DFT results

Crystal & Case & Theory & Remark & ²H quadrupolar coupling constant (C_Q) [MHz] & EFG tensor asymmetry \\
\hline
amorphous In-Ga-Zn oxide (In:Ga:Zn = 1:3:2) & H atom (neighbours In at 1.84 Å (which has 4 O), In at 2.29 Å (5 O); nearest O at 2.47 and 2.47 Å) at interstitial H (charge -1; as H on metal; nearest metals In at 1.8 Å, In at 2.3 Å, Ga at 2.4 Å, Ga at 2.7 Å and Ga at 3.1 Å) & LAK on r2SCAN geometries & such values missed their lab check, which had only other elements; a learned potential made the glass; usually not the lowest form at this charge; includes a lasting rearrangement of the glass & 0.050 & 0.21 \\
amorphous In-Ga oxide (In:Ga = 1:5) & H atom (neighbours Ga at 1.54 Å (which has 3 O); nearest O at 2.56 and 2.64 Å) at interstitial H (charge -1; as H on metal; nearest metals Ga at 1.5 Å, Ga at 3.0 Å, Ga at 3.0 Å, Ga at 3.2 Å and Ga at 3.3 Å) & HSE06 on r2SCAN geometries & such values missed their lab check, which had only other elements; a learned potential made the glass; usually not the lowest form at this charge & 0.081 & 0.02 \\
amorphous In-Ga oxide (In:Ga = 2:1) & H atom (of a hydroxyl; nearest O at 0.972 and 2.20 Å; its O has In at 2.12 Å (which has 6 O), Ga at 2.17 Å (6 O), In at 2.52 Å (4 O)) at interstitial H (charge -1; as a hydroxyl; nearest metals In at 2.5 Å, Ga at 2.7 Å, In at 2.8 Å, In at 2.8 Å and Ga at 2.9 Å) & HSE06 on r2SCAN geometries & such values missed their lab check, which had only other elements; a learned potential made the glass; it may ionize in a larger cell; metals trap two of the electrons, and in HSE06 such forms are almost never as stable as charge +1; includes a lasting rearrangement of the glass & 0.282 & 0.03 \\
a-In–Ga–Zn–O with cation ratio In:Ga:Zn = 3:2:1 & H atom (of a hydroxyl; nearest O at 1.007 and 1.60 Å; its O has Ga at 1.97 Å (which has 5 O), In at 2.22 Å (6 O), In at 2.36 Å (6 O)) at interstitial H (charge -1; as a hydroxyl; nearest metals Ga at 2.4 Å, In at 2.7 Å, Ga at 2.8 Å, Ga at 3.0 Å and Ga at 3.0 Å) & DFT-r2SCAN & such values missed their lab check, which had only other elements; a learned potential made the glass; metals trap two of the electrons, and in HSE06 such forms are almost never as stable as charge +1 & 0.177 & 0.10 \\
a-In–Ga–Zn–O with cation ratio In:Ga:Zn = 1:1:2 & H atom (neighbours Ga at 1.62 Å (which has 3 O), Ga at 1.78 Å (4 O); nearest O at 2.48 and 2.50 Å) at an O vacancy with one H 3.1 Å away (charge -1; as H on metal; the missing O was bonded to 2 Ga and 1 Zn; the metals nearest to the vacant site are In at 1.8 Å, Zn at 2.1 Å, Ga at 2.7 Å, In at 3.0 Å and Ga at 3.1 Å) & DFT-r2SCAN & such values missed their lab check, which had only other elements; a learned potential made the glass; it may ionize in a larger cell; metals trap two of the electrons, and in HSE06 such forms are almost never as stable as charge +1 & 0.082 & 0.21 \\
a-In–Ga–Zn–O with cation ratio In:Ga:Zn = 2:1:3 & H atom (neighbours In at 1.79 Å (which has 4 O), In at 2.31 Å (5 O); nearest O at 2.43 and 2.63 Å) at an O vacancy holding one H (charge +1; as H on metal; the missing O was bonded to 3 In and 1 Zn; nearest metals In at 2.0 Å, Zn at 2.3 Å, In at 2.4 Å, In at 2.5 Å and Zn at 2.8 Å) & LAK on r2SCAN geometries & such values missed their lab check, which had only other elements; a learned potential made the glass & 0.049 & 0.21 \\
a-In–Ga–Zn–O with cation ratio In:Ga:Zn = 4:1:1 & H atom (of a hydroxyl; nearest O at 0.987 and 1.89 Å; its O has Zn at 2.12 Å (which has 5 O), In at 2.18 Å (5 O), In at 2.34 Å (6 O)) at interstitial H (charge +1; as a hydroxyl; nearest metals In at 2.5 Å, Zn at 2.5 Å, In at 2.6 Å, In at 2.8 Å and In at 3.0 Å) & HSE06 on r2SCAN geometries & such values missed their lab check, which had only other elements; a learned potential made the glass & 0.234 & 0.06 \\
non-crystalline In-Zn oxide of metal composition In:Zn = 1:1 & H atom (neighbours Zn at 1.70 Å (which has 3 O), In at 2.01 Å (5 O); nearest O at 2.73 and 2.80 Å) at an O vacancy holding two H (charge +2; as one H on metal and a hydroxyl; the missing O was bonded to 2 In and 2 Zn; nearest metals Zn at 1.9 Å, In at 2.1 Å, Zn at 2.6 Å, In at 3.0 Å and In at 3.6 Å) & DFT-r2SCAN & such values missed their lab check, which had only other elements; a learned potential made the glass & 0.050 & 0.29 \\
amorphous Ga-Zn oxide (Ga:Zn = 1:2) & H atom (neighbours Ga at 1.54 Å (which has 3 O); nearest O at 2.68 and 2.71 Å) at an O vacancy holding one H (charge -1; as H on metal; the missing O was bonded to 1 Ga and 3 Zn; nearest metals Zn at 1.8 Å, Zn at 1.9 Å, Zn at 1.9 Å, Ga at 2.3 Å and Zn at 3.2 Å) & HSE06 on r2SCAN geometries & such values missed their lab check, which had only other elements; a learned potential made the glass; metals trap two of the electrons, and in HSE06 such forms are almost never as stable as charge +1 & 0.081 & 0.04 \\
non-crystalline Ga-Zn oxide of metal composition Ga:Zn = 5:1 & H atom (neighbours Zn at 1.62 Å (which has 3 O), Ga at 1.76 Å (4 O); nearest O at 2.25 and 2.48 Å) at interstitial H (charge -1; as H on metal; nearest metals Zn at 1.6 Å, Ga at 1.8 Å, Ga at 2.7 Å, Ga at 2.8 Å and Ga at 2.8 Å) & HSE06 on r2SCAN geometries & such values missed their lab check, which had only other elements; a learned potential made the glass; usually not the lowest form at this charge & 0.078 & 0.21 \\